Calculated properties

Within r²SCAN+rVV10, Zn(CH2CH3)2 on a clean NiO(100) slab (molecular adsorption, coverage 0.73 nm⁻²) (remark: no Hubbard U) is found to have a shortest bond length between an Zn atom of the adsorbate and an Ni atom of the surface of 2.48 Å and a maximum change in Zn–C bond length upon adsorption of 0.049 Å.